DFT results

## amorphous InGaZnO4, Ga atom (bonded to 4 O; 2.27 Å from the defect) at interstitial H (charge +1; as a hydroxyl; nearest metals Ga at 2.3 Å, Ga at 2.4 Å, Zn at 2.6 Å, Zn at 2.6 Å and Ga at 2.9 Å)
r2SCAN meta-GGA results
remark: not checked against measurements; a learned potential made the glass; without the cell's charged background, about 0.2 eV higher per unit of positive charge; with the core hole its sign may differ
Ga 1s binding energy shift in the initial-state approximation, relative to the Ga mean in the pristine film: 0.04 eV
initial-state contribution to the Ga 1s binding energy shift, referenced to the same atom with no defect present: 0.22 eV

## amorphous Ga2O3 (a-Ga2O3), Ga atom (bonded to 4 O; 3.79 Å from the defect) at an O vacancy (charge +2; the missing O was bonded to 3 Ga; nearest metals Ga at 2.2 Å, Ga at 2.3 Å, Ga at 2.7 Å, Ga at 3.3 Å and Ga at 3.8 Å)
r2SCAN meta-GGA results
remark: not checked against measurements; a learned potential made the glass; without the cell's charged background, about 0.2 eV higher per unit of positive charge; with the core hole its sign may differ
Ga 1s binding energy shift in the initial-state approximation, relative to the Ga mean in the pristine film: -0.10 eV
initial-state contribution to the Ga 1s binding energy shift, referenced to the same atom with no defect present: 0.58 eV

## amorphous oxide with a metal composition of In:Ga:Zn = 2:2:1, Ga atom (bonded to 4 O and 1 H; to 4 O without the defect; 1.69 Å from the defect) at interstitial H (charge -1; as H on metal; nearest metals Zn at 1.7 Å, Ga at 1.7 Å, Ga at 3.1 Å, Ga at 3.4 Å and Zn at 3.5 Å)
r2SCAN meta-GGA results
remark: not checked against measurements; a learned potential made the glass; usually not the lowest form at this charge; without the cell's charged background, about 0.2 eV higher per unit of positive charge; with the core hole its sign may differ
Ga 1s binding energy shift in the initial-state approximation, relative to the Ga mean in the pristine film: 0.40 eV
initial-state contribution to the Ga 1s binding energy shift, referenced to the same atom with no defect present: 0.27 eV

## Ga-Zn-O in the amorphous phase (Ga:Zn at. ratio 1:2), Ga atom (bonded to 4 O; 3.65 Å from the defect) at an O vacancy (charge +2; the missing O was bonded to 1 Ga and 2 Zn; nearest metals Zn at 2.1 Å, Ga at 2.5 Å, Zn at 2.5 Å, Ga at 2.6 Å and Ga at 3.7 Å)
r2SCAN meta-GGA results
remark: not checked against measurements; a learned potential made the glass; without the cell's charged background, about 0.2 eV higher per unit of positive charge; with the core hole its sign may differ
Ga 1s binding energy shift in the initial-state approximation, relative to the Ga mean in the pristine film: -0.10 eV
initial-state contribution to the Ga 1s binding energy shift, referenced to the same atom with no defect present: 0.01 eV